Computed values

isolated C adatom on single-layer WS₂ by transition-state theory on HSE06//r2SCAN+rVV10 with r2SCAN+rVV10's prefactor (remark: the same calculation in r2SCAN+rVV10 missed its lab check on barriers; assumes that the spin changes freely along the path) => single-path hopping rate in the most favourable direction at 25 °C 0.12 s⁻¹, single-path hopping rate in the most favourable direction at 100 °C 57 s⁻¹, single-path hopping rate in the most favourable direction at 250 °C 65000 s⁻¹, single-path hopping rate in the most favourable direction at 400 °C 3.2e+06 s⁻¹
c-boron nitride, He diffusing interstitially, path: the lowest for long-range travel, charge 0 by r2SCAN (remark: not checked against measurements) => diffusion barrier at -1.5% volume change under isotropic (hydrostatic) strain 2.450 eV, diffusion barrier at +1.5% volume change under isotropic (hydrostatic) strain 2.336 eV, lowest migration barrier over all orientations under -2% biaxial strain in the (001) plane 2.495 eV, lowest migration barrier over all orientations under +2% biaxial strain in the (001) plane 2.257 eV, migration energy at -1% strain under uniaxial stress along [110], most favorable orientation 2.351 eV, migration energy at +1% strain under uniaxial stress along [110], most favorable orientation 2.291 eV
a-InGaZnO (In:Ga:Zn = 3:1:1), Ga atom (bonded to 4 O; 3.20 Å from the defect) at an O vacancy with one H 2.9 Å away (charge -1; as H on metal; the missing O was bonded to 2 In, 1 Ga and 1 Zn; the metals nearest to the vacant site are Ga at 1.4 Å, In at 2.0 Å, In at 2.2 Å, Zn at 2.4 Å and Ga at 3.2 Å) by r2SCAN (remark: such values missed their lab check; a learned potential made the glass; the structure isn't a minimum in HSE06; it may ionize in a larger cell; metals trap two of the electrons, and in HSE06 such forms are almost never as stable as charge +1) => C_Q (e²qQ/h) of ⁷¹Ga -13.2 MHz, electric-field-gradient (EFG) asymmetry η 0.77
single Mn adatom on clean Si(100)-p(2×2) with buckled dimers by r2SCAN+rVV10 (remark: this method missed its lab check on barriers; the search for paths was incomplete; the adatom is metastable, as it's lower once it enters or rearranges the surface; it may sink or react before it hops; a saddle lies slightly off the traced path; relaxed in another spin state, of nearly the same energy; probably depends on the cell's size; assumes that the spin changes freely along the path; functionals disagree on its spin) => ΔE_hop, easy direction 0.384 eV
the gas-phase protolysis Mo(CH2CHCH2)4 + HI → Mo(CH2CHCH2)3I + CH3CHCH2 by transition-state theory with Eckart tunneling on r2SCAN-D4//ωB97X-D3(BJ) (remark: the same calculation in ωB97M-V missed its lab check on rates) => log₁₀ of the rate coefficient in cm³ molecule⁻¹ s⁻¹ at 100 °C in the high-pressure limit -16.7, log₁₀ of the rate coefficient in cm³ molecule⁻¹ s⁻¹ at 200 °C in the high-pressure limit -15.9, log₁₀ of the rate coefficient in cm³ molecule⁻¹ s⁻¹ at 300 °C in the high-pressure limit -15.4, log₁₀ of the rate coefficient in cm³ molecule⁻¹ s⁻¹ at 400 °C in the high-pressure limit -15.0
AlN(0001) surface with three F atoms per four surface Al atoms, N atom (bonded to 2 C and Hf, and to Al of the surface; one of 2 alike) of intact adsorbed Hf(NMe2)4, surface concentration Γ = 1.00 nm⁻² by r2SCAN+rVV10 (remark: the slab has an unscreened polarization field; partly dissociated, with a bond stretched by over 18%; a bond of the surface opens) => distance from N to its nearest bonded C neighbour 1.49 Å, maximum N–C bond length 1.50 Å, N-Hf bond distance 2.40 Å, adsorbate–surface N–Al bond length 2.00 Å, vertical distance above the highest heavy atom of the adsorbate-free surface 0.4 Å
reaction Ru(cymene)(chd)* → Ru(cyclo[CH2CHCHCHCHCH])(cymene)* + H* on Ru(10-15) precovered with 0.6 cymene per nm², 1.69 nm² cell, chd: 1,3-cyclohexadiene, cymene: p-cymene by harmonic transition-state theory on r2SCAN+rVV10//rev-vdW-DF2 (remark: the same calculation in rev-vdW-DF2 missed its lab check on clean surfaces' barriers; the barrier may be far too high, as the path may not begin at the reactant's lowest pose; the layer rearranges into a higher form than its reference, and a lower one may exist; the search may have missed a lower arrangement of the layer; may be too fast, as any rise to the separated fragments isn't counted) => common logarithm of the reaction probability per surface collision from the gas phase at 300 °C, layer blocking not included 0.0
Ir(111) with one fcc-bound O atom per four top-layer Ir atoms (2×2 periodicity), surface Ir atom (bonded to H and 9 Ir, and to Si of the adsorbate; 1.1 Å below the adsorbate-free surface's top heavy atom) beside reacted SiH2(NMe2)2 (split into C4H12N2Si (on Ir and O), H (on O) and H (on Ir)), surface concentration Γ = 0.98 nm⁻² by r2SCAN+rVV10 (remark: other products may be lower) => Ir-H bond distance 1.78 Å, d_min(Ir–Ir) 2.71 Å, Ir-Ir bond length (max) 2.81 Å, Ir–Si(ads) bond length 2.30 Å
gas-phase abstraction by NH₂ from the iridium dicarbonyl Ir(EtCp)(CO)2, yielding Ir(cyclo[C(CH₂CH₂)CHCHCHCH])(CO)₂ and NH₃ by ωB97X-D3(BJ) => Hirshfeld charge of Ir in the first product 0.04 e, N–H internuclear separation for the new bond in the second-listed product 1.01 Å, MBO of the newly formed N–H bond in product 2 1.00, q(N) (Hirshfeld, second product) -0.33 e
hydroxylated α-cristobalite SiO₂(101) (single silanols, 4.9 OH/nm²), band of the Mo-O stretch of O bonded to Mo and Si (mixed with the Si-O stretch of O bonded to Mo and Si; one mode per cell) at the reacting site after the step O-MoCl4* + AlMe3 → O-MoMeCl3* + AlMe2Cl (earlier: MoCl5 binds at O-H and loses Cl as HCl), cell covering 1.6 square nanometres by PBEsol (remark: the product may have lower forms) => average length of the bonds undergoing the stretching vibration 1.797 Å
the aqueous cleavage of the Si-Ge bond of Si(OH)3-GeH3 (a cluster model of SiGe) by water (helped by NH3), 3 further explicit waters, etchant at 1 mol/L, associative path by ωB97M-V/SMD//B3LYP-D4 (remark: this method missed its lab check; in ωB97M-V/SMD it lies below a neighboring minimum, so is no barrier from that side) => Gibbs free energy of the second transition state (H transfer) relative to the separated reactants at 25 °C 51.9 kJ/mol, free energy at 25 °C of the third activated complex (cleavage of the Si-Ge bond) with the separated reactants taken as zero 40.4 kJ/mol
cleavage of SiH₃N(CH₃)₂* into SiH₂N(CH₃)₂* + H* on a NbSi₂(10-12) slab terminated by Si and pre-covered by 3.9 N(CH₃)₂ per nm², 1.53 nm² of surface per periodic cell by harmonic transition-state theory on RPBE//rev-vdW-DF2 (remark: the layer rearranges into a higher form than its reference, and a lower one may exist; getting through the layer probably has a higher barrier; no saddle, as the path falls straight to the products; may be too fast, as any rise to the separated fragments isn't counted) => common logarithm of the reaction probability per surface collision from the gas phase at 300 °C, layer blocking not included -18.0